formula, system, method, remark, result
bare Ru(0001), "surface Ru atom (bonded to H and 9 Ru, and to S of the adsorbate; 0.1 Å above the adsorbate-free surface's top heavy atom) beside reacted PhSH (split into C6H5S (on Ru) and H (on Ru)), coverage 0.99 per nm²", r2SCAN+rVV10, other products may be lower, bond length Ru-H 1.87 Å; shortest bond length Ru-Ru 2.62 Å; longest bond length Ru-Ru 2.79 Å; bond length Ru-S (to the adsorbate) 2.41 Å
clean RuAl(110), "surface Ru atom (bonded to H, 6 Al and 4 Ru, and to 2 C of the adsorbate; 0.2 Å above the adsorbate-free surface's top heavy atom) beside reacted ZnEt2 (split into C2H5Zn (on Ru) and C2H5 (on Ru)), coverage 1.00 per nm²", r2SCAN+rVV10, other products may be lower, bond length Ru-H 1.83 Å; shortest bond length Ru-Al 2.57 Å; longest bond length Ru-Al 2.75 Å; shortest bond length Ru-Ru 2.89 Å; longest bond length Ru-Ru 3.17 Å; shortest bond length Ru-C (to the adsorbate) 2.21 Å